Mg2Rh3In (No. 65), -2.25% uniaxial strain along [100]
functional: HSE12s
DOS within ~0.2 eV of E_F: 0.315 states/eV per atom
strain energy per atom: 4.662 meV atom⁻¹
σ_uniaxial (tensile > 0): -4.514 GPa

Ti3Pt4 (I4/mmm), +0.8% uniaxial strain along [100]
functional: DFT (PBEsol)
DOS within ~0.2 eV of E_F: 0.798 states/eV per atom
strain energy per atom: 0.161 meV atom⁻¹
σ_uniaxial (tensile > 0): 0.436 GPa

Ni3In (No. 221), +2.4% uniaxial strain along [001], other dimensions held
functional: DFT (PBEsol)
DOS within ~0.2 eV of E_F: 1.054 states/eV per atom
mean magnitude of the group velocity on the Fermi surface: 2.261 10⁵ m/s
spin polarisation in the vicinity of the Fermi level: -48.15 %
highest spin moment of any atom: 0.258 Bohr magnetons
strain energy per atom: 5.043 meV atom⁻¹
σ_uniaxial (tensile > 0): 5.239 GPa

PtSeTe (No. 156)
functional: DFT (LDA)
DOS within ~0.2 eV of E_F: 0.350 states/eV per atom
mean magnitude of the group velocity on the Fermi surface: 4.869 10⁵ m/s

Nb6PtSn (No. 200)
functional: hybrid DFT (HSE06)
DOS within ~0.2 eV of E_F: 1.162 states/eV per atom

LaRhPdAu (Pmmm)
functional: TPSS
DOS within ~0.2 eV of E_F: 0.433 states/eV per atom
mean magnitude of the group velocity on the Fermi surface: 4.970 10⁵ m/s

Ta3In (No. 123), +0.8% uniaxial strain along [001]
functional: HSE12s
DOS within ~0.2 eV of E_F: 0.430 states/eV per atom
mean magnitude of the group velocity on the Fermi surface: 4.657 10⁵ m/s

ScWO4 (No. 65)
functional: PBEsol+SOC
DOS within ~0.2 eV of E_F: 0.347 states/eV per atom